DFT results

We ran HSE on a C-on-O substitution (CO) in α-Al2O3 (charge -1, spin 1/2, about C2 symmetry) and found that its total spin population on the Al atoms is 0.11 electrons, its total spin population on the C atoms is 0.73 electrons and its total spin population on the O atoms is 0.16 electrons.
When a H–C defect pair (H_{i}–C_{N}) in AlN (charge +1, spin 1/2, about Cs symmetry) is calculated with DD-PBE0 on HSE06 geometries, the total spin population on the Al atoms is 0.09 electrons, the total spin population on the C atoms is 0.56 electrons, the total spin population on the H atoms is 0.06 electrons and the total spin population on the N atoms is 0.30 electrons.